1. RbCrSe2 (P-3m1): DFT (LDA) conduction-band effective mass 0.41 m_e
2. zinc telluride (R$\bar{3}$m, no. 166), neutral Te vacancy defect, 28-atom simulation cell: DD-r²SCANH calculated max. energy gap near E$_{F}$ 2.151 eV, calculated energy separation between the highest filled and lowest empty states 2.151 eV [observed: undoped ZnTe (sphalerite, F-43m): band gap 2.25 eV (at Γ)]
3. GaAgSc$_{2}$ (Fm$\bar{3}$m, no. 225), neutral Ag-on-Sc antisite defect, 32-atom cell, μ$_{i}$ = μ$_{i}$(pure element): DFT-PBEsol formation energy 0.98 eV
4. zirconium monotelluride (P$\bar{6}$m2, no. 187), vanadium on the Zr site, 1 of 18 replaced: PBEsol+DMFT largest long-lived d-shell local moment in the paramagnetic state 2.296 μ_B, largest instantaneous d-shell moment m$_{inst}$ 2.889 μ_B